Computed values

Q: What does r2SCAN give for the (10-11) surface plane of YBe2 in #191?
A: The adsorption energy of intact CH4 (r²SCAN) is -0.17 eV.

Q: What does r²SCAN+rVV10 give for BaLaPd2 in #59?
A: The surface energy of the most stable facet and termination is 0.38 J/m² and the WF of the most easily formed facet in its most stable termination is 2.02 eV.

Q: What does r2SCAN give for FeB3 in #187?
A: The largest atomic magnetic moment is 1.58 μ_B, the spontaneous magnetization is 0.58 T, the Fermi-level spin polarization magnitude is 36 % and the energy change from FM to the most stable non-FM ordering is 22 meV per magnetic atom.

Task: estimate the DD-r²SCANH with spin-orbit coupling result for NaCuSe in #62.
Answer: lowest direct band-to-band transition energy minus band gap in DD-r2SCANH 0.07 eV